With TASK, we obtain for an interfacial N dangling bond backed by two Si and one Ga, with F added, in Si3N4 on the polar faces of Al0.25Ga0.75N (within amorphous Si3N4, 1.4 Å from interface 1 (Al0.25Ga0.75N (0001), metal face, against Si3N4)) (remark: one site in one model; one charge is only metastable; the glass itself may hold the carrier; a lower structure may be missing; a nearby site is lower; a lower state of another sort isn't counted; the carrier is trapped on other atoms nearby; the same calculation in HSE06 missed its lab check) a (+1/0) charge transition level above the VBM of Al0.25Ga0.75N of 0.25 eV.